Calculated properties

PW91 predicts that a (101̄0) slab of CdZnS₂ (P6₃mc) (3.5 Å film) has an ionization energy of 5.85 eV.
PBE+D3(BJ) predicts that Sb substituting for S in Ga4TeSSe2 (P3m1) (1 in 4) (remark: doubtful: the moment doesn't fit the electron count, so bands are partly filled on this k-mesh) has a M_tot per cell of 0.556 Bohr magnetons and a highest spin magnetic moment among all atomic sites of 0.045 Bohr magnetons.